{"formula": "V2Al2B", "sg": "Amm2", "xc": "PET-MAD-S 1.6 (machine-learned potential)", "Debye temperature from elastic constants [K]": 562.6}
{"formula": "MnCoPt4Ni8", "sg": "P-1, triclinic", "xc": "HSE06", "remark": "doubtful: it includes the strain energy of another functional's geometry", "E_form [eV/atom]": -0.27}
{"formula": "Bi2Sb2STe5", "sg": "P2/m, monoclinic", "xc": "r²SCAN+D3(BJ)", "CBM effective mass [m_0]": 0.12}
{"formula": "monoclinic Ba2TiO4", "case": "substitutional Sr on the Ba site (6-fold site), 1/8 substitution", "xc": "HSE06", "lattice constant a [Å]": 6.143, "unit-cell edge length b [Å]": 7.634, "c-axis lattice parameter [Å]": 11.84, "doped-site bond distance d_avg, averaged over the 6 nearest neighbours [Å]": 2.704, "atomic volume change ΔΩ/Ω0 [%]": -1.094}